Within PBEsol ΔSCF on r²SCAN geometries, the Zr(Ga)–Al(Ga) pair in monoclinic gallium oxide (charge +1, on the Ga site with 6 O at 1.94 to 2.07 Å, atom: Al with 6 O at 1.86 to 2.03 Å, part of the defect) (remark: such values missed their lab check, which had only other elements) is found to have an Al 2p core-level binding energy shift relative to substitutional Al on the Ga site in charge state 0 of 0.44 eV.
The Y(Al)–F(O) pair in alpha-alumina in R-3c (charge state -1) was studied in r²SCAN, where its Bader atomic charge at a single O site (distance to defect centre: 2.7 Å) equals -1.67 e, its Bader atomic charge at a single O site (distance to defect centre: 2.8 Å) equals -1.66 e, its Bader atomic charge at a single Al site (distance to defect centre: 3.0 Å) equals 2.51 e, its 2-atom average QTAIM charge for the lower-valued of 2 kinds of O site 3.1 Å from the defect centre equals -1.71 e, its partial charge q from Bader analysis of one O atom 3.1 Å away from the defect center, the higher in signed value of 2 types there equals -1.62 e and its average partial charge from Bader analysis of 2 oxygen atoms 3.2 Å away from the defect center equals -1.69 e.
gaseous Sn(NHMe)(NEtMe) (name: (ethylmethylamido)(methylamido)tin) was studied in G0W0@ωB97X-D3(BJ)//ωB97X-D3(BJ) (remark: not checked against measurements), where its IE of occupied level 14, numbered from the top with degenerate levels merged equals 19.3 eV, its IE of occupied level 15, numbered from the top with degenerate levels merged equals 21.2 eV, its IE of occupied level 16, numbered from the top with degenerate levels merged equals 21.5 eV, its IE of occupied level 17, numbered from the top with degenerate levels merged equals 23.7 eV, its IE of occupied level 18, numbered from the top with degenerate levels merged equals 26.4 eV and its IE of occupied level 19, numbered from the top with degenerate levels merged equals 27.1 eV.
Within LAK on r²SCAN geometries, an O atom (bonded to 1 In and 2 Zn; 3.79 Å from the defect) at interstitial H (charge -1; as a hydroxyl; nearest metals Ga at 2.4 Å, Ga at 2.7 Å, Ga at 2.7 Å, Zn at 2.7 Å and Zn at 2.7 Å) in non-crystalline In–Ga–Zn oxide with [In]:[Ga]:[Zn] = 1:3:2 (remark: such values missed their lab check; a learned potential made the glass; metals trap two of the electrons, and in HSE06 such forms are almost never as stable as charge +1; includes a lasting rearrangement of the glass) is found to have a ¹⁷O quadrupole coupling constant (C_Q) of 5.16 MHz.
Within rev-vdW-DF2, a 2-atom Sn cluster on the bare, p(2×2)-reconstructed Si(100) surface with buckled dimers (lowest-energy geometry found, no chemical reaction with the support) (remark: the same calculation in r2SCAN+rVV10 missed its lab check; may include a change of the surface itself) is found to have an Eb = [n E_adatom/slab − E_cluster/slab − (n − 1) E_slab]/n of 0.21 eV and an energy to remove one atom from the cluster as an isolated adatom of 0.43 eV.
The Tc(In) defect in zincblende indium phosphide in F-43m (lowest formation energy configuration for each q) was studied in r²SCAN, where its principal value of the isotropic elastic dipole tensor, P, for q = 0 (positive = expansive) equals -6.6 eV.
Within RPBE on rescaled rev-vdW-DF2 geometries, Cl adsorbed on Co/Si-terminated CoSi2(110) (Cl coverage 1.2 atoms/nm², lowest-energy site) (remark: the same calculation in rev-vdW-DF2 missed its lab check on pure metals) is found to have a Cl adsorption energy relative to gas-phase HCl − ½ H2, negative when exothermic of -0.67 eV.
Within ωB97M-V//ωB97X-D3(BJ), gaseous WCl5(NMe3)⁺ (cation of: pentachloro(trimethylamine)tungsten) is found to have a ground-state multiplicity of 1.